Calculated properties

Q: What does r2SCAN+rVV10 give for O adsorbed on clean ZrN(100), coverage 7.2 nm⁻² (0.84 nm² surface cell) (remark: a rebuilt layer, which a real surface needn't reach; from a provisional projection; the slab may be too thin)?
A: The mean O-Zr ICOHP (added O bonded to 3 Zr) is -4.19 eV and the mean O-Zr bond order ICOBI (added O bonded to 3 Zr) is 0.58.